r2SCAN+D3(BJ) predicts that the (11-20) surface plane of rhombohedral InAlAsBi (R3m, no. 160) (film 20.1 angstroms in thickness) has an E_surf of 0.62 J/m2.
SevenNet-0 (machine-learned potential) predicts that the (001) surface plane of gamma-AlLiO2 (film 9.4 angstroms in thickness) has an E_surf of 1.55 J/m2.
DFT (PBE) predicts that the (010) surface plane of monoclinic SnIn (C2/m, no. 12) (film 10.1 angstroms in thickness) (remark: doubtful: it includes the strain energy of another functional's geometry) has an E_surf of 0.35 J/m2.
MACE-MPA-0 (machine-learned potential) predicts that the (101) surface plane of tetragonal Co2BaAs2 (I4/mmm, no. 139) (film 11.0 angstroms in thickness) has an E_surf of 0.92 J/m2.
PET-OMat-S (machine-learned potential) gives the (010) surface plane of orthorhombic Ga2Zr (Cmmm, no. 65) (film 6.5 angstroms in thickness) an E_surf of 1.18 J/m2.
EAM (force field) gives the (100) surface plane of monoclinic Al2Ni (C2/m, no. 12) (film 6.3 angstroms in thickness) an E_surf of 1.61 J/m2.
PW91 predicts that the (100) surface plane of tetragonal CoFeCaAs2 (I-4m2, no. 119) (film 7.8 angstroms in thickness) (remark: doubtful: it includes the strain energy of another functional's geometry) has an E_surf of 1.26 J/m2.
DFT (PBEsol) gives the (100) surface plane of tetragonal Ni2LaB2C (I4/mmm, no. 139) (film 5.6 angstroms in thickness) an E_surf of 1.96 J/m2.
DFT (PBEsol) predicts that the (110) surface of CsSrCl3 (Cmcm) (16.5 Å film) has an E_surf of 0.27 J/m2.
DFT (PBEsol) predicts that the (11-20) surface plane of trigonal MgGeN2 (P3m1, no. 156) (film 6.4 angstroms in thickness) has an E_surf of 1.21 J/m2.
DFT (PBEsol) gives the (11-20) surface plane of rhombohedral YSc2 (R-3m, no. 166) (film 8.4 angstroms in thickness) an E_surf of 1.26 J/m2.
PET-MAD-S 1.6 (machine-learned potential) predicts that the (100) surface plane of orthorhombic TiZrSi2 (Pmn2_1, no. 31) (film 7.5 angstroms in thickness) has an E_surf of 1.98 J/m2.
PET-OMat-S (machine-learned potential) predicts that the (11-20) surface plane of trigonal V2ZrCN2 (P3m1, no. 156) (film 6.1 angstroms in thickness) has an E_surf of 2.03 J/m2.
DFT (PBE) gives the (010) surface of Li2Au3Sn (C2/m) (4.2 Å film) an E_surf of 0.62 J/m2.
DFT (PBE) predicts that the (110) surface plane of tetragonal HgNi2Si (P4/mmm, no. 123) (film 4.0 angstroms in thickness) has an E_surf of 1.02 J/m2.
BLYP predicts that the (001) surface plane of monoclinic PdCo (C2/m, no. 12) (film 4.4 angstroms in thickness) (remark: doubtful: it includes the strain energy of another functional's geometry) has an E_surf of 1.23 J/m2.
DFT (PBE) predicts that the (100) surface plane of tetragonal SnNiAg2 (P4/nmm, no. 129) (film 8.4 angstroms in thickness) (remark: doubtful: it includes the strain energy of another functional's geometry) has an E_surf of 0.78 J/m2.
DFT (PBE) predicts that the (100) surface plane of tetragonal Li2KPS4 (I-42m, no. 121) (film 9.8 angstroms in thickness) has an E_surf of 0.26 J/m2.
PET-OMat-S (machine-learned potential) gives the (100) surface plane of orthorhombic Ti3Hf (Imm2, no. 44) (film 7.5 angstroms in thickness) an E_surf of 1.77 J/m2.
SevenNet-0 (machine-learned potential) gives the (110) surface of L10 PtFe (P4/mmm) (5.7 Å film) an E_surf of 1.78 J/m2.
PET-OMat-S (machine-learned potential) predicts that the (10-10) surface plane of hexagonal MgCsCl3 (P6_3/mmc, no. 194) (film 12.5 angstroms in thickness) has an E_surf of 0.08 J/m2.
PET-MAD-S 1.6 (machine-learned potential) predicts that the (11-20) surface of SrCaCu2Sb2 (P-3m1) (9.0 Å film) has an E_surf of 0.87 J/m2.
DFT (PBEsol) gives the (110) surface of rock-salt PbSe (Fm-3m) (19.2 Å film) (remark: doubtful: it includes the strain energy of another functional's geometry) an E_surf of 0.45 J/m2.
DFT (PBEsol) gives the (001) surface plane of monoclinic ZrS2 (P2_1/c, no. 14) (film 9.3 angstroms in thickness) an E_surf of 0.91 J/m2.